Calculated properties

- K2NaNiF6 [I4/mmm]: r2SCAN+U (remark: elastically unstable) C11 95.2 GPa, C12 40.7 GPa, C13 22.7 GPa, C33 110 GPa, C44 23.0 GPa, C66 -38.6 GPa
- Ga5Co4Fe [No. 123]: DFT (r2SCAN) C11 277 GPa, C12 108 GPa, C13 123 GPa, C33 209 GPa, C44 99.4 GPa, C66 113 GPa
- TaScO4 [No. 14]: DFT (r2SCAN) C44 150 GPa, C55 115 GPa, C66 172 GPa, C15 38.3 GPa, C25 -27.1 GPa, C35 36.1 GPa
- ordered LaTe2Se0.5S0.5 [No. 38]: r2SCAN+rVV10 C11 118 GPa, C12 72.4 GPa, C13 9.5 GPa, C22 116 GPa, C23 10.0 GPa, C33 62.2 GPa
- SnAg3 [No. 221]: DFT (r2SCAN) C11 109 GPa, C12 77.2 GPa, C44 28.6 GPa
- In3AsTe3 [No. 8]: r2SCAN+rVV10 C11 68.3 GPa, C12 12.9 GPa, C13 19.7 GPa, C22 67.2 GPa, C23 22.4 GPa, C33 56.8 GPa
- CoZnO3 [No. 2]: r2SCAN+U C11 355 GPa, C12 152 GPa, C13 126 GPa, C22 335 GPa, C23 127 GPa, C33 265 GPa
- SnAl7Ba2 [No. 115]: DFT (r2SCAN) C11 81.7 GPa, C12 38.9 GPa, C13 30.6 GPa, C33 111 GPa, C44 50.2 GPa, C66 33.2 GPa
- NbGaO4 [No. 30]: DFT (r2SCAN) C44 56.3 GPa, C55 52.3 GPa, C66 98.8 GPa
- La3CuZn3 [Imm2]: DFT (r2SCAN) C11 55.1 GPa, C12 29.4 GPa, C13 34.9 GPa, C22 87.3 GPa, C23 36.0 GPa, C33 76.9 GPa
- Ag13Mg3 [No. 99]: DFT (r2SCAN) C11 114 GPa, C12 78.6 GPa, C13 81.8 GPa, C33 117 GPa, C44 51.1 GPa, C66 46.7 GPa
- Ba8IrZn2 [C2/m]: r2SCAN+rVV10 C11 20.6 GPa, C12 7.4 GPa, C13 7.3 GPa, C22 18.0 GPa, C23 5.1 GPa, C33 22.4 GPa
- GaBa3Ge3 [No. 44]: DFT (r2SCAN) C11 76.3 GPa, C12 21.2 GPa, C13 12.4 GPa, C22 71.9 GPa, C23 22.4 GPa, C33 71.5 GPa
- C3H6ClN3O4 [Cmc21]: r2SCAN+rVV10 C44 13.0 GPa, C55 8.1 GPa, C66 12.8 GPa
- HgAg2SiTeSe3 [No. 8]: r2SCAN+rVV10 C44 18.5 GPa, C55 15.9 GPa, C66 8.1 GPa, C15 2.8 GPa, C25 3.0 GPa, C35 2.7 GPa
- In3Pt2Y [No. 191]: DFT (r2SCAN) C11 144 GPa, C12 76.0 GPa, C13 94.6 GPa, C33 228 GPa, C44 53.0 GPa